1. Cu3AsSe4 (space group I-42m, tetragonal), [110]–[001] shear strain: +3%: PET-MAD-S 1.6 (machine-learned potential) lowest zone-center optical phonon frequency (negative if imaginary) 62.15 1/cm
2. NiYSi2 (space group R-3m, rhombohedral): OFR2 cell volume per atom 16.2 Å³/atom
3. SnCd2GeN4 (space group I-4, tetragonal): HSE06 cell volume per atom 14.2 Å³/atom
4. AlIn4N5 (space group R3m, rhombohedral): r²SCAN ρ 6.352 g/cm^3, mean NN distance 2.074 Å, lattice parameter a 3.442 Å, unit-cell parameter c 42.52 Å, avg. NN distance at the N site (4 neighbors) 2.116 Å